Simulation summary

The reaction NH3 → NH2* + H* (dissociative adsorption) on pristine Pd(111) surface (surface cell area 1.05 nm²) was studied in r2SCAN+rVV10 (remark: r2SCAN+rVV10's magnetism here may be an artefact), where its Bader charge of the reacting Pd atom at the transition state equals 0.20 e, its Bader charge of the reacting N atom at the transition state equals -0.99 e and its Bader charge of the reacting H atom at the transition state equals 0.08 e.